DFT results

formula	symmetry	method	remark	result
La4PtO8	Cmmm, No. 65	DFT (r2SCAN)	-	mass density 7.748 g/cm3; average nearest-neighbor distance ⟨dNN⟩ 2.142 Å; unit cell dimension a 5.522 Å; unit-cell parameter b 12.66 Å; c-axis lattice parameter 5.388 Å; average distance from the Pt site to its 6 nearest neighbors 2.011 Å
S	P3121	DFT (LDA)	doubtful: it relaxed to a cell whose proportions differ from the given one's by over 8%	lowest zone-center optical phonon frequency (negative if imaginary) 168.8 1/cm
HfTiSi2C4	P3m1	hybrid DFT (HSE06)	-	strong-absorption onset (α = 10 μm⁻¹) 1.834 eV; R(589 nm) 36.92 %; index of refraction n for 589 nm light 3.685; k (589 nm) 1.190; index of refraction n for 193 nm light 2.954; k (193 nm) 1.872
In2AlP2As	I4/mmm	DFT (r2SCAN)	-	C33 166.4 GPa; C44 32.51 GPa; ν (Hill average) 0.285; polycrystalline longitudinal sound velocity 5.130 km s⁻¹; vt (polycrystal) 2.813 km s⁻¹; Debye temperature from elastic constants 344.5 K